First-principles data

Task: estimate the r2SCAN result for InAlP2 (P-4m2) with C on 12.5% of the In sites (1.4×10²¹ cm⁻³) (ordered alloy, periodic array of neutral dopants, at the undoped r2SCAN lattice, site symmetry m, no spin-orbit coupling) (remark: not checked against measurements; another form is close in energy, and other methods may prefer it).
Answer: computed mean energy of the lowest majority-spin impurity band in the gap above the valence band edge 0.33 eV, computed bottom of the lowest majority-spin impurity band in the gap, above the valence band edge 0.16 eV, computed lowest spin-majority gap impurity band, upper edge above the VBM 0.47 eV, occupied fraction of the lowest majority-spin defect band in the energy gap 100 %, share on C of the lowest majority-spin impurity band in the gap 29 % and fraction on the neighbours of C of the lowest majority-spin impurity band in the gap 34 %

Task: estimate the TASK on r2SCAN geometries result for InAlP2 (P-4m2) with O on 6.25% of the P sites (1.4×10²¹ cm⁻³) (ordered alloy, periodic array of neutral dopants, at the undoped r2SCAN lattice, no spin-orbit coupling) (remark: not checked against measurements).
Answer: computed mean energy of the lowest majority-spin impurity band in the gap above the valence band edge 0.57 eV, computed bottom of the lowest majority-spin impurity band in the gap, above the valence band edge 0.29 eV, computed lowest spin-majority gap impurity band, upper edge above the VBM 0.65 eV, occupied fraction of the lowest majority-spin defect band in the energy gap 100 %, share on O of the lowest majority-spin impurity band in the gap 11 % and fraction on the neighbours of O of the lowest majority-spin impurity band in the gap 37 %

Task: estimate the LAK on r2SCAN geometries result for 3C-SiC:V (F-43m, [V] = 1.5×10²¹ cm⁻³, 3.12% of C sites) (without spin-orbit coupling, r2SCAN cell size and shape kept as before doping, periodically spaced neutral dopants, local point group 3m) (remark: not checked against measurements; the valence band edge is ill-defined).
Answer: computed mean energy of the lowest majority-spin impurity band in the gap above the valence band edge 0.45 eV, computed bottom of the lowest majority-spin impurity band in the gap, above the valence band edge 0.27 eV, computed lowest spin-majority gap impurity band, upper edge above the VBM 0.60 eV, occupied fraction of the lowest majority-spin defect band in the energy gap 100 %, share on V of the lowest majority-spin impurity band in the gap 46 % and fraction on the neighbours of V of the lowest majority-spin impurity band in the gap 19 %